First-principles data

Task: estimate the r2SCAN+rVV10 result for an isolated In adatom on Ag(100).
Answer: nearest-neighbor Ag distance at the lowest-energy site 2.82 Å, vertical distance above the outermost atom of the clean surface, at the minimum-energy site 1.91 Å, atoms-in-molecules (AIM) charge at the lowest-energy site 0.34 e and absolute Hirshfeld spin moment of the adatom at its most stable site 0.00 μ_B